Simulation summary

At the RPBE ΔSCF on r2SCAN+rVV10 geometries level, a surface Cu atom (bonded to 9 Cu, and to N of the adsorbate; 0.3 Å above the adsorbate-free surface's top heavy atom; one of 2 alike) beside intact adsorbed Hf(NEtMe)4 on adsorbate-free Cu (111) facet (coverage 0.67 per nm²) (remark: its lab check passed, but had no case like this) shows an EB(Cu 2p3/2) (EF = 0, calibrated to one experimental line) of 932.57 eV and a ΔBE(Cu 2p3/2) vs. the substrate peak of -0.24 eV.